Computed values

crystal, symmetry, functional, result
Cu₃BaGe₂, "C2/m, no. 12", DFT (r2SCAN), density of states at the Fermi level 0.38 per eV per atom
NiBiTe, "Pmn2₁, no. 31", DFT (r2SCAN), G 37.3 GPa; modulus of elasticity in tension 97.0 GPa; transverse contraction ratio 0.30; density 9.38 g/cm^3; incompressibility K 80.2 GPa; A^U 0.20
MnCrMo, "Imma, no. 74", DFT (r2SCAN), average partial charge on molybdenum by Bader partitioning 0.16 e; average partial charge on chromium by Bader partitioning 0.07 e; average partial charge on manganese by Bader partitioning -0.23 e
MoInAgO₅, "C2/c, no. 15", hybrid DFT (HSE06), "computed smallest direct band-gap energy E_g,dir 3.17 eV; computed E_g (with SOC) 3.01 eV"
TlSrI3, Cmcm, r2SCAN+rVV10, CBM effective mass 0.56 mₑ
NpAg₂O₄, "C2/m, no. 12", r2SCAN+U, computed band gap 1.44 eV
Rh3Pt3B2, Cmcm, DFT (r2SCAN), reflectance at 450 nm 57 %; reflectance at 550 nm 64 %; reflectance at 633 nm 69 %; reflectance at 650 nm 69 %
CdTl₂RbCl₅, "Immm, no. 71", r2SCAN+rVV10, Rb 4p PDOS per atom integrated over occupied states 6.0; mean energy of the filled rubidium 4p states measured from the valence band edge -9.59 eV; Tl 6s PDOS per atom integrated over occupied states 2.0; mean energy of the filled thallium 6s states measured from the valence band edge -3.15 eV; Tl 6p PDOS per atom integrated over occupied states 0.7; Cd 4d PDOS per atom integrated over occupied states 10
Be3(AsO4)2, C2/c, DFT (r2SCAN), V_zz at the As nucleus 6.51 ×10²¹ V/m²; quadrupole asymmetry parameter for arsenic 0.40; unsigned quadrupole coupling constant (QCC) of As 48.9 MHz; As NQR frequency ν_NQR (highest line) 25.1 MHz
Rh₅Ru₂V, "Fmm2, no. 42", DFT (r2SCAN), "resistivity × MFP, worst axis 10.2 ×10⁻¹⁶ Ω m²"
RuY₃Sr, "Pmma, no. 51", DFT (r2SCAN), average QTAIM atomic volume of Sr 27.3 Å3; average QTAIM atomic volume of Y 32.4 Å3; average QTAIM atomic volume of Ru 39.2 Å3
Mn₂WV₆, "C2/m, no. 12", DFT (r2SCAN), "absorption cross section per particle volume (C_abs/V) for a small sphere immersed in water, 400 to 700 nm 9.5 μm²/μm³; absorption cross section per particle volume (C_abs/V) for a small sphere immersed in water, 700 to 1350 nm 3.8 μm²/μm³"